Calculated properties

HSE06 gives AlCoTi in Cmcm (remark: doubtful: it includes the strain energy of another functional's geometry) a ΔE_f of -0.4 eV atom⁻¹.
LDA gives V₃NbO₁₀ in Pm (remark: doubtful: it includes the strain energy of another functional's geometry) a ΔE_f of -2.6 eV atom⁻¹.
r2SCAN+D3(BJ) predicts that Pd₅TiZr₂ in I4/mmm has a ΔE_f of -0.7 eV atom⁻¹.
r2SCAN+rVV10 predicts that AlCo₃Mn₂ in Cmmm has a ΔE_f of -0.3 eV atom⁻¹.